DFT results

compound & symmetry & case & theory & remark & result \\
\hline
S + Rh system (two neutral atoms in free space) & - & lowest-energy state found, zero impact parameter, as a function of c.m. collision energy & scalar-relativistic PBE0 & not checked against measurements & turning-point distance for a collision energy of 1000 eV 0.547 Å; turning-point distance for a collision energy of 3000 eV 0.3745 Å \\
am-InGaZnO$_{4}$ & - & 96 O atoms, undefected host, quenched structure no. 4 & r2SCAN & not checked against measurements; a learned potential made the glass & average initial-state O 1s binding energy shift of the 13 atoms coordinated by 1 In, 1 Ga and 1 Zn relative to the overall O average -0.11 eV; average initial-state O 1s binding energy shift of the 6 atoms coordinated by 1 In, 1 Ga and 2 Zn relative to the overall O average 0.58 eV \\
the gas-phase ion-pair formation e⁻ + NiMe → Ni⁺ + CH3⁻ + e⁻ & - & - & B2GP-PLYP-D3(BJ)//ωB97X-D3(BJ) & not checked against measurements; the double hybrid and the other functionals disagree; spin-contaminated & thermochemical threshold at 0 K 9.33 eV \\
Al-terminated CsCl-type ScAl(100) with a flat, clean surface & - & primitive surface cell & LAK + Boltzmann transport & the same calculation in r2SCAN missed its lab check on pure metals & surface diffuseness 1 − p (0 = fully specular) 0.023; excess resistivity × film thickness per surface, thick-film limit 0.85 μΩ cm nm; 1 - p, unrelaxed (0 for a specular surface) 0.081; thickness-normalized surface resistivity contribution, Δρ·t per surface, thick film, hypothetical perfectly diffuse surface 36.74 μΩ cm nm \\
gaseous LaCp3⁺ & - & doublet, cation of: tris(cyclopentadienyl)lanthanum & ωB97X-D3(BJ) & - & energy of zero-point vibrations 6.848 eV \\
ZrO$_{2}$:La (6.25 cat%) in the monoclinic P21/c phase with compensating V_O on 1.56% of sites & - & +2% biaxial strain relative to the polar phase's (111) plane, lowest-energy orientation for this phase, one Zr$_{30}$La$_{2}$O$_{63}$ SQS cell & r²SCAN+rVV10 & not checked against measurements & shortest lattice parameter of the pseudocubic cell 5.015 Å; intermediate pseudo-cubic cell parameter 5.169 Å; largest pseudocubic lattice parameter 5.362 Å \\
polar orthorhombic hafnium(IV) oxide & Pca2$_{1}$ & pair made of fluorine incorporated on the oxygen sublattice and titanium incorporated on the hafnium sublattice (F$_{O}$–Ti$_{Hf}$), energetically preferred configuration in each charge state & r2SCAN & its two charges lie on unlike sites or axes; not checked against measurements & (1+/0) defect level above the top of the valence band 2.93 eV; shift per unit pressure of the (+1/0) defect level measured from the valence band edge, E$_{T}$ − E$_{V}$ 15 meV/GPa; linear pressure coefficient of E$_{CBM}$ − ε(+1/0) -4 meV/GPa \\
TiSi$_{2}$ (titanium disilicide) & Fddd & nickel incorporated on the titanium sublattice (Ni$_{Ti}$), axes labelled so that c > b > a & LAK + defect scattering theory & not checked against measurements & average residual resistivity per at.% over crystal directions, dilute limit 40.5 μΩ cm per at.% \\
Ni cluster with 2 atoms on H-covered Si(111), at one H per top Si atom & - & lowest-energy configuration found, surface reaction allowed & r²SCAN+rVV10 & this method missed its lab check; it reacts with the surface, and a lower structure may well be missing & E$_{form}$ per atom (vs. bulk metal) 1.09 eV; per-atom atomisation energy of the adsorbed cluster into gas-phase atoms, leaving the clean slab 3.76 eV \\
the gas-phase reaction HfF4(PMe3) → HfF4 + PMe3 & - & - & CCSD(T)//PBE0-D3(BJ) & not checked against measurements & bond dissociation enthalpy at 298 K 83.3 kJ/mol \\
NiAl & Pm-3m & randomly placed interstitial C atoms, 11.8 per 100 lattice sites, begun on the site that a learned potential chose, atoms at rest, averaged over directions & r²SCAN + Kubo-Greenwood on PBEsol geometries & not checked against measurements; the interstitials may not be on their most stable site; another site could change it twofold or more; many interstitials left their starting site; many defects may have changed form on relaxing; a cell changed shape, which a film might not allow & ρ$_{0}$ 155 uOhm cm; specific residual resistivity of the defects ρ$_{0}$/c 13 μΩ cm per % of sites \\
amorphous HfOF$_{2}$ (a-HfOF$_{2}$) & - & ligand transfer F* + AlCl(CH3)2 → CH3* + AlFCl(CH3), which hands CH3 to a top Hf atom (originally bonded to 6 F), 1.39 nm^2 surface supercell & rev-vdW-DF2//r²SCAN+rVV10 & r2SCAN+rVV10 missed its lab check on barriers; a higher saddle may lie on the way; a lower path may exist; one site of one small amorphous model; the barrier may be largely the molecule's release from another site & reaction barrier with respect to the adsorbed reactant 1.25 eV; transition-state energy relative to the separated reactants -0.39 eV; activation energy of the reverse reaction, measured from the adsorbed products 1.35 eV; effective activation energy E$_{a}$,eff (largest uphill climb from any state to a later one, desorption included) 2.16 eV \\
hydroxylated anatase TiO$_{2}$(001) slab with 4.7 terminally bound OH per nm² of surface & - & Hf atom (in C11H24HfN3; bonded to 3 N and 5 C, and to O of the surface) of reacted HfCp(NMe2)3 (turned into C11H24HfN3 (with H from the slab, on O)), θ = 0.78 nm⁻² & PBEsol ΔSCF on r²SCAN+rVV10 geometries & not checked against measurements; the real surface's full reconstruction is left out; other products may be lower; less sure for a transition metal in a compound & Hf 4f7/2 CLS (reference: Hf coordinated to 3 N and 5 C in a free CpHf(NMe2)3 molecule) 0.40 eV \\
InP (indium monophosphide) & - & interstitial phosphorus (P$_{i}$), defect charge +2, electron spin 1/2, point symmetry close to C_3v & PBEsol on HSE06 geometries & this charge is never the stable one & net unpaired spin on all indium atoms combined 0.17 electrons; net unpaired spin on all phosphorus atoms combined 0.83 electrons \\
Al-terminated D513 Pd2Al3(0001) with a flat, clean surface & - & terminated with the top layer 1.02 Å above the next ((Pd)) layer, (1×1) surface cell & PBEsol + Boltzmann transport & the same calculation in r2SCAN missed its lab check on pure metals & surface diffuseness 1 − p (0 = fully specular) 0.094; excess resistivity × film thickness per surface, thick-film limit 1.97 μΩ cm nm; 1 - p, unrelaxed (0 for a specular surface) 0.098; thickness-normalized surface resistivity contribution, Δρ·t per surface, thick film, hypothetical perfectly diffuse surface 20.88 μΩ cm nm \\
decomposition of surface-bound CH$_{3}$C(O)CHC(CH$_{2}$)O to surface-bound CH$_{2}$C(O)CHC(CH$_{2}$)O and hydrogen adatom on Ru(10$\bar{1}$1) & - & - & optB88-vdW//rev-vdW-DF2 & not checked against measurements & reaction energy relative to isolated adsorbed species, without coadsorbate interactions -0.42 eV \\
amorphous mixed oxide of indium, gallium and zinc in the atomic proportions 1:3:6 & - & Ga atom (bonded to 4 O; 2.76 Å from the defect) at an O vacancy holding one H (charge -1; as H on metal; the missing O was bonded to 2 Ga and 1 Zn; nearest metals Ga at 1.8 Å, Zn at 2.0 Å, Ga at 2.4 Å, Zn at 2.5 Å and Zn at 3.1 Å) & HSE06 on r²SCAN geometries & such values missed their lab check; a learned potential made the glass; it may ionize in a larger cell; metals trap two of the electrons, and in HSE06 such forms are almost never as stable as charge +1 & ⁷¹Ga NMR quadrupolar coupling parameter C_Q -16.2 MHz \\
bare Pnma-NiSi(010) (shortest cell edge along b) & - & O atom (in O3Ru; bonded to Ru, and to Si and Ni of the surface) of reacted RuO4 (split into O3Ru (on Ni and Si) and O (on Si)), θ = 0.89 nm⁻² & PBEsol ΔSCF on r²SCAN+rVV10 geometries & its lab check passed, but had no case like this; the thin slab distorts; the surface is metastable, as it has a lower form; other products may be lower & E$_{B}$(O 1s) (E$_{F}$ = 0, calibrated to one experimental line) 530.55 eV \\
electron-induced heterolytic cleavage VO$_{2}$Cl → VO$_{2}$⁺ + Cl⁻ in the gas phase & - & - & ωB97M-V//ωB97X-D3(BJ) & not checked against measurements & thermochemical threshold at 0 K 9.29 eV \\
bare AlN(10$\bar{1}$0) surface & - & Cl atom (in ClH2Si; bonded to Si, and to Al of the surface) of reacted SiH2Cl2 (split into ClH2Si (on Al and N) and Cl (on Al)), θ = 1.08 nm⁻² & r²SCAN on r²SCAN+rVV10 geometries & other products may be lower & Bader effective charge of chlorine in the ground state -0.81 e; Q$_{Bader}$ of Cl (final state, incl. core-hole charge) -0.05 e; increase in the adsorbate's Bader electron population with the core hole (an overestimate of the charge transfer) 0.18 \\
bare Cu(111) & - & I atom (bonded to Hf, and to 3 Cu of the surface; one of 2 alike) of intact adsorbed HfI4, coverage 1.14 per nm² & PBEsol ΔSCF on r²SCAN+rVV10 geometries & its lab check passed, but had no case like this & E$_{B}$(I 3d5/2) (E$_{F}$ = 0, calibrated to one experimental line) 619.87 eV \\
amorphous mixed oxide of indium, gallium and zinc in the atomic proportions 2:1:1 & - & In atom (bonded to 5 O; 3.50 Å from the defect) at an O vacancy holding one H (charge +1; as H on metal; the missing O was bonded to 2 In and 2 Zn; nearest metals Zn at 2.0 Å, In at 2.2 Å, In at 2.2 Å, Zn at 2.5 Å and Zn at 3.5 Å) & LAK on r²SCAN geometries & such values missed their lab check, which had only other elements; a learned potential made the glass & C_Q (e²qQ/h) of ¹¹⁵In -155 MHz \\
Cu_5 on monolayer h-BN & - & lowest-energy geometry found, no chemical reaction with the support & PBEsol & the same calculation in r2SCAN+rVV10 missed its lab check & energy released per atom when isolated adatoms aggregate into the cluster (positive if exothermic) 1.65 eV; detachment energy of one atom to an isolated adatom 1.98 eV; E$_{form}$ per atom (vs. bulk metal) 1.95 eV; per-atom atomisation energy of the adsorbed cluster into gas-phase atoms, leaving the clean slab 2.13 eV; energy to split into supported clusters of 3 and 2 atoms 2.03 eV \\
WS$_{2}$ (tungsten(IV) sulfide) & - & PKA on the S sublattice, 2H polytype, bonded to 3 W, 150-atom cell at 0 K, at r2SCAN+rVV10's lattice, kicked about 3° off the line of one of its bonds, away from that neighbour, 98° from pointing at a bonded neighbour, 133° from the c axis, on a line that passes 0.3 Å from the S atom 4.8 Å ahead, one trajectory after a recoil of 9.95 eV & r²SCAN molecular dynamics & - & kinetic energy of the primary knock-on atom at 4.23 fs 9.37 eV; kinetic energy of the primary knock-on atom at 5.73 fs 8.98 eV; kinetic energy of the primary knock-on atom at 8.83 fs 8.05 eV; kinetic energy of the primary knock-on atom at 12.12 fs 6.99 eV; kinetic energy of the primary knock-on atom at 17.55 fs 5.34 eV; kinetic energy of the primary knock-on atom at 26.18 fs 3.37 eV \\
WN (tungsten mononitride) & Pm$\bar{3}$m & migration of the manganese interstitial & r2SCAN & - & QTAIM charge of Mn in the ground-state configuration 1.42 e; magnetic moment of the manganese atom in the minimum-energy configuration 1.96 μB; defect-induced volume change upon relaxation, lowest-energy state 6.8 Å³; shortest Mn-N distance in the lowest-energy state 2.00 Å \\
bare Co(0001) & - & reaction [C2H5O]* + MoO2Cl2 → Cl* + [C2H5O]MoO2Cl at a full inhibitor layer of ethanol (bound by EtOH → C2H5O* + ½ H2; 5.4 per nm²), 1.47 nm² cell, gas at 10 Pa & transition-state theory on optB88-vdW//r²SCAN+rVV10 & not checked against measurements; from a constrained structure, not a true saddle; the adsorbed precursor is ionized, so this holds only at about one per cell; the top may be a constrained point on the way into the layer; with estimated vibrations & activation energy of the reaction from the adsorbed state, from the local Arrhenius slope at 400 °C 0.60 eV; log10 k$_{fwd}$ (k$_{fwd}$ in s⁻¹, adsorbed reactant) at 400 °C 8.3 \\
slab model of the monoclinic ZrO$_{2}$ (110) surface (P21/c, free-standing, 8 cation layers) & - & 4 H$_{2}$O(ads) per side per cell, cell area 39 Å² & one-shot HSE06 on r²SCAN+rVV10 orbitals and geometries & the same calculation in r2SCAN+rVV10 missed its lab check & specific surface energy (mean of both faces, relative to the crystal and free H2O at 0 K) -0.45 J/m²; energy of adsorption on the initially bare film, per H$_{2}$O (negative when energetically favoured) -1.097 eV \\
amorphous mixed oxide of indium, gallium and zinc in the atomic proportions 1:1:4 & - & O atom (bonded to 1 Ga and 2 Zn; 3.56 Å from the defect) at interstitial H (charge +1; as a hydroxyl; nearest metals Ga at 2.4 Å, Zn at 2.6 Å, In at 2.6 Å, Ga at 3.1 Å and Ga at 3.5 Å) & r2SCAN & not checked against measurements; a learned potential made the glass; without the cell's charged background, about 0.2 eV higher per unit of positive charge; with the core hole its sign may differ & initial-state oxygen 1s core-electron binding energy minus its mean value in the film without defects -0.22 eV; initial-state O 1s core-level shift (CLS) from the same atom's binding energy in the pristine structure 0.05 eV \\
hydroxylated α-cristobalite SiO$_{2}$(101) (single silanols, 4.9 OH/nm²) & - & gain peak (mostly the symmetric C-H stretch of CH3 bonded to N) in the infrared difference spectrum (after less before, reacting groups only, field normal to the surface, 20 cm-1 line width) of the step O-H* + SiMe2(NMe2)2 → O-SiMe2(NMe2)* + HNMe2, supercell cross-section 1.6 nm² & r²SCAN+rVV10 & such values missed their lab check in r2SCAN+rVV10; the product may have lower forms & harmonic vibrational wavenumber ν̃ 2972 cm-1 \\
amorphous In-Ga oxide (In:Ga = 1:2) & - & O atom (bonded to 1 In and 2 Ga; 2.86 Å from the defect) at interstitial H (charge +1; as a hydroxyl; nearest metals Ga at 2.5 Å, In at 2.6 Å, In at 2.6 Å, In at 2.9 Å and In at 2.9 Å) & LAK on r²SCAN geometries & such values missed their lab check; a learned potential made the glass; includes a lasting rearrangement of the glass & ¹⁷O quadrupolar coupling constant C_Q 4.85 MHz \\
P42/nmc tetragonal HfO$_{2}$, Yb on 6.25% of cation sites, compensating O vacancies on 1.56% of O sites & - & σ = 0, single SQS configuration, Hf$_{30}$Yb$_{2}$O$_{63}$ & LDA & the same calculation in r2SCAN+rVV10 missed its lab check; functionals disagree widely & average clamped static dielectric constant 42.5; minimum principal value of the static relative permittivity tensor at fixed strain 21.0; intermediate principal static dielectric constant (strain-clamped) 51.0; ε$_{max}$^S (static, largest principal value) 55.5 \\
reaction Ti(CH3CH(CH3)O)(NH)* → Ti(CH3CH(CH3)O)* + NH* on N/Ti-terminated TiN(100) & - & - & rev-vdW-DF2 & - & length of the breaking Ti-N bond in the transition state 4.20 Å; ν‡ (magnitude of the imaginary frequency, fixed slab) 56 cm-1; Bader charge on the adsorbate in the transition state (net) -0.30 e; E$_{ZPE}$(TS) − E$_{ZPE}$(IS) -0.02 eV \\